Calculated properties

1. KCuVN₂ (P4̄m2), uniaxial [110] strain of +2%, laterally clamped: DFT (PBEsol) density of states within about 0.2 eV of the Fermi level 0.386 states/eV per atom, spin polarisation near the Fermi level 54.94 %, largest spin moment on one atom 0.905 μB, energy relative to the unstrained cell 3.721 meV/atom, uniaxial stress, positive in tension 4.297 GPa
2. WMoO₄ (Cm), 3 GPa: r²SCAN+rVV10 calculated band gap 0.90 eV